When YAlO3 in Pnma is calculated with TASK, the calculated excess of the least direct gap over the band gap in TASK is 0.00 eV.

We ran TASK on magnesium orthotellurate in R-3 and found that its calculated excess of the least direct gap over the band gap in TASK is 0.26 eV.

We ran TASK on WHfLi2O6 in R3 and found that its calculated excess of the least direct gap over the band gap in TASK is 0.07 eV.

We ran TASK on SnGa2S in I-42d and found that its calculated excess of the least direct gap over the band gap in TASK is 0.00 eV.

We ran TASK on ordered In0.5Ga0.5O in Pbca and found that its calculated excess of the least direct gap over the band gap in TASK is 0.24 eV.

When CuNd2BaO5 in P4/mbm is calculated with TASK (remark: 4f levels left out), the calculated excess of the least direct gap over the band gap in TASK is 1.00 eV.

When Al2InN3 in P6_3mc is calculated with TASK, the calculated excess of the least direct gap over the band gap in TASK is 0.00 eV.

When B-niobia in C2/c is calculated with TASK, the calculated excess of the least direct gap over the band gap in TASK is 0.14 eV.

We ran TASK on Ga2SrAs2 in P2/m and found that its calculated excess of the least direct gap over the band gap in TASK is 0.00 eV.

We ran TASK on SnHfO4 in Cmmm and found that its calculated excess of the least direct gap over the band gap in TASK is 0.00 eV.

We ran TASK on RhLi3H4 in Cmcm and found that its calculated excess of the least direct gap over the band gap in TASK is 0.10 eV.

We ran TASK on rhombohedral aluminium carbide and found that its calculated excess of the least direct gap over the band gap in TASK is 0.72 eV.

When ordered In0.75Al0.25As in I-42m is calculated with TASK, the calculated excess of the least direct gap over the band gap in TASK is 0.00 eV.

We ran TASK on CdZn2S3 in Cc and found that its calculated excess of the least direct gap over the band gap in TASK is 0.00 eV.

We ran TASK on calcium magnesium nitride in P-3m1 and found that its calculated excess of the least direct gap over the band gap in TASK is 0.14 eV.

When cation-ordered rock-salt trilithium niobate is calculated with TASK, the calculated excess of the least direct gap over the band gap in TASK is 0.01 eV.

We ran TASK on Ag2BeSiS4 in I-4 and found that its calculated excess of the least direct gap over the band gap in TASK is 0.15 eV.

When m-lanthanum orthovanadate is calculated with TASK, the calculated excess of the least direct gap over the band gap in TASK is 0.07 eV.

We ran TASK on Ga3O7As in R3m and found that its calculated excess of the least direct gap over the band gap in TASK is 0.08 eV.

We ran TASK on NbSmNaKO5 in P4/nmm (remark: 4f levels left out) and found that its calculated excess of the least direct gap over the band gap in TASK is 0.00 eV.

When Ca2BaI6 in P-31m is calculated with TASK, the calculated excess of the least direct gap over the band gap in TASK is 0.04 eV.

We ran TASK on Ca2LaTaO6 in Pc and found that its calculated excess of the least direct gap over the band gap in TASK is 0.16 eV.

We ran TASK on InScS3 in Cmc2_1 and found that its calculated excess of the least direct gap over the band gap in TASK is 0.05 eV.

When MoMgN2 in P6_3/mmc is calculated with TASK, the calculated excess of the least direct gap over the band gap in TASK is 0.98 eV.

When BaLuCuS3 in Cmcm is calculated with TASK, the calculated excess of the least direct gap over the band gap in TASK is 0.15 eV.

We ran TASK on spinel CdIn2O4 in Fd-3m and found that its calculated excess of the least direct gap over the band gap in TASK is 0.08 eV.

We ran TASK on Sc2SeS2 in C2/m and found that its calculated excess of the least direct gap over the band gap in TASK is 0.49 eV.

We ran TASK on monocalcium silicate in C2/c and found that its calculated excess of the least direct gap over the band gap in TASK is 0.00 eV.

When ScYSrTe4 in Pnma is calculated with TASK, the calculated excess of the least direct gap over the band gap in TASK is 0.00 eV.

We ran TASK on FeAsTe in P21/c and found that its calculated excess of the least direct gap over the band gap in TASK is 0.03 eV.

We ran TASK on alpha-lithium hexahydroaluminate and found that its calculated excess of the least direct gap over the band gap in TASK is 0.15 eV.

When ScY5N6 in C2/m is calculated with TASK, the calculated excess of the least direct gap over the band gap in TASK is 0.46 eV.